{"compound": "AgGeSb", "space_group": "P6_3mc, #186", "method": "r2SCAN-L", "remark": "doubtful", "density of states within about 0.2 eV of the Fermi level [states/eV per atom]": 0.412}
{"compound": "TaIn3", "space_group": "I4/mmm", "method": "PBEsol", "density of states within about 0.2 eV of the Fermi level [states/eV per atom]": 0.326, "mean Fermi velocity [10⁵ m/s]": 3.416, "shear modulus (Hill average) [GPa]": 52.20, "Young's modulus (Hill average) [GPa]": 134.5, "elastic constant C11 [GPa]": 161.4, "elastic constant C12 [GPa]": 100.8}
{"compound": "BaSrSb2As2", "space_group": "Pm", "method": "TM", "remark": "doubtful", "density of states within about 0.2 eV of the Fermi level [states/eV per atom]": 0.289}
{"compound": "CdMn4Nb", "space_group": "F-43m, #216", "system": "on the lattice of NbMn4In", "method": "HSE06", "density of states within about 0.2 eV of the Fermi level [states/eV per atom]": 0.382, "spin polarisation near the Fermi level [%]": 34.04, "largest spin moment on one atom [μB]": 4.078}
{"compound": "CuPt2", "space_group": "C2/c, #15", "system": "on the lattice of Al2Cu", "method": "HSE06", "density of states within about 0.2 eV of the Fermi level [states/eV per atom]": 0.771}
{"compound": "Pr2CaS3", "space_group": "P-3m1, #164", "method": "r2SCAN", "density of states within about 0.2 eV of the Fermi level [states/eV per atom]": 1.512, "spin polarisation near the Fermi level [%]": 87.22, "largest spin moment on one atom [μB]": 2.398}
{"compound": "BiIn2Te", "space_group": "R-3m, #166", "method": "optB86b-vdW", "density of states within about 0.2 eV of the Fermi level [states/eV per atom]": 0.411, "mean Fermi velocity [10⁵ m/s]": 9.204}
{"compound": "NbZrN2", "space_group": "Pmmn, #59", "method": "r2SCAN+D3(BJ)", "density of states within about 0.2 eV of the Fermi level [states/eV per atom]": 0.395}
{"compound": "SnV4O2Se", "space_group": "P-6m2, #187", "method": "MS2", "density of states within about 0.2 eV of the Fermi level [states/eV per atom]": 0.430}
{"compound": "Cu5W", "space_group": "R32, #155", "method": "PBEsol", "remark": "doubtful: the cells may be in different spin or electronic states, so their differences needn't come from the stated change", "density of states within about 0.2 eV of the Fermi level [states/eV per atom]": 0.834, "Drude plasma energy (mean over directions) [eV]": 2.443, "Drude plasma energy (in the basal plane) [eV]": 2.155, "Drude plasma energy (along c) [eV]": 2.936, "resistivity times mean free path, ρλ (mean over directions) [10⁻¹⁶ Ω m²]": 17.89, "resistivity times mean free path, ρλ (in the basal plane) [10⁻¹⁶ Ω m²]": 24.16}
{"compound": "ordered TiSi0.5Sn0.5", "space_group": "I-4m2, #119", "system": "on the lattice of Ti2AlSn", "method": "PBEsol", "density of states within about 0.2 eV of the Fermi level [states/eV per atom]": 0.837, "mean Fermi velocity [10⁵ m/s]": 3.005, "Drude plasma energy (mean over directions) [eV]": 3.871, "Drude plasma energy (in the basal plane) [eV]": 3.728, "Drude plasma energy (along c) [eV]": 4.142, "resistivity times mean free path, ρλ (mean over directions) [10⁻¹⁶ Ω m²]": 12.96}
{"compound": "In2AuPd", "space_group": "P-3m1, #164", "system": "-1.5% biaxial strain in the (0001) plane", "method": "TPSS", "density of states within about 0.2 eV of the Fermi level [states/eV per atom]": 0.453, "mean Fermi velocity [10⁵ m/s]": 8.774}
{"compound": "Al4AsO3", "space_group": "I4/mmm, #139", "method": "LDA", "density of states within about 0.2 eV of the Fermi level [states/eV per atom]": 0.355}
{"compound": "Ag2La2O5", "space_group": "C2/m, #12", "system": "-1.5% biaxial strain in the (100) plane", "method": "r2SCAN", "density of states within about 0.2 eV of the Fermi level [states/eV per atom]": 0.268, "mean in-plane stress, positive in tension [GPa]": -3.248}
{"compound": "VRh2Ag", "space_group": "Ama2", "method": "HSE06", "density of states within about 0.2 eV of the Fermi level [states/eV per atom]": 0.320}
{"compound": "AgHf2", "space_group": "I4/mmm, #139", "method": "BEEF-vdW", "density of states within about 0.2 eV of the Fermi level [states/eV per atom]": 0.432, "mean Fermi velocity [10⁵ m/s]": 4.579}
{"compound": "NbTaSiC3", "space_group": "P3m1, #156", "system": "on the lattice of TaCrSiC3", "method": "HSE06", "density of states within about 0.2 eV of the Fermi level [states/eV per atom]": 0.326}
{"compound": "ZnTi2N MAX phase", "method": "r2SCAN+rVV10", "density of states within about 0.2 eV of the Fermi level [states/eV per atom]": 0.492}
{"compound": "WRuNi2", "space_group": "I-4m2", "method": "HISS", "density of states within about 0.2 eV of the Fermi level [states/eV per atom]": 0.438, "mean Fermi velocity [10⁵ m/s]": 5.287}
{"compound": "TiTaV2Ge2", "space_group": "P4mm", "method": "LAK", "density of states within about 0.2 eV of the Fermi level [states/eV per atom]": 0.382}
{"compound": "RhIrCa2N2", "space_group": "Pmmm, #47", "system": "on the lattice of Sr2IrRhN2", "method": "r2SCAN", "density of states within about 0.2 eV of the Fermi level [states/eV per atom]": 0.326}
{"compound": "CrTa5", "space_group": "C2/m, #12", "system": "-1% uniaxial strain along [001]", "method": "HSE06", "density of states within about 0.2 eV of the Fermi level [states/eV per atom]": 0.858, "energy relative to the unstrained cell [meV/atom]": 1.108, "uniaxial stress, positive in tension [GPa]": -1.805}
{"compound": "Ti2NAs", "space_group": "P6_3/mmc, #194", "method": "MS2", "density of states within about 0.2 eV of the Fermi level [states/eV per atom]": 0.355}
{"compound": "Al7Co", "space_group": "P2/m, #10", "method": "WC", "density of states within about 0.2 eV of the Fermi level [states/eV per atom]": 0.457}
{"compound": "CoGe2", "space_group": "Pnnm", "method": "HSE06", "density of states within about 0.2 eV of the Fermi level [states/eV per atom]": 0.281}
{"compound": "BeCdGe2Bi4", "space_group": "I-4, #82", "system": "on the lattice of BeCdSn2Bi4", "method": "PBEsol", "density of states within about 0.2 eV of the Fermi level [states/eV per atom]": 0.174}
{"compound": "La2Zn", "space_group": "P4/mmm, #123", "method": "r2SCAN+D3(BJ)", "density of states within about 0.2 eV of the Fermi level [states/eV per atom]": 1.136}
{"compound": "HgPdZr4", "space_group": "P4/mmm, #123", "method": "optB88-vdW", "density of states within about 0.2 eV of the Fermi level [states/eV per atom]": 0.836}
{"compound": "NiRu3Ti2", "space_group": "R-3m, #166", "method": "LAK", "density of states within about 0.2 eV of the Fermi level [states/eV per atom]": 1.127}
{"compound": "Al6ScY2", "space_group": "P6/mmm, #191", "method": "TM", "density of states within about 0.2 eV of the Fermi level [states/eV per atom]": 0.358}
{"compound": "NbCu", "space_group": "P4/mmm", "method": "LDA", "density of states within about 0.2 eV of the Fermi level [states/eV per atom]": 0.808, "mean Fermi velocity [10⁵ m/s]": 5.596, "shear modulus (Hill average) [GPa]": 60.60, "Young's modulus (Hill average) [GPa]": 164.7, "elastic constant C11 [GPa]": 277.3, "elastic constant C12 [GPa]": 154.2}
{"compound": "VZr2B4", "space_group": "Immm, #71", "system": "on the lattice of Ta2VB4", "method": "PBEsol", "density of states within about 0.2 eV of the Fermi level [states/eV per atom]": 0.360}